tetragonal TiMoVO₆(100) [P4₂nm] (7.0 Å thick) was studied in PBEsol, where its DOS near EF (about ±0.2 eV) equals 0.401 states/eV per atom, its spin polarisation in the vicinity of the Fermi level equals 29.88 % and its maximum site-projected spin moment equals 0.915 μB.
Within r2SCAN, monoclinic Sc₂PtSn [P2₁/m] is found to have a DOS near EF (about ±0.2 eV) of 0.209 states/eV per atom.
tetragonal SrMg₂InSn(100) [I4mm] (7.0 Å thick) was studied in BEEF-vdW, where its DOS near EF (about ±0.2 eV) equals 0.496 states/eV per atom.
The (110) surface of Ti4WRu3 [P4/mmm] (8.6 Å film) was studied in r2SCAN+rVV10, where its DOS near EF (about ±0.2 eV) equals 0.872 states/eV per atom.